First-principles data

When C5H5ClISb (P21/m) is calculated with HSE06+D3(BJ) (remark: doubtful: it includes the strain energy of another functional's geometry), the formation energy is 0.13 eV/atom.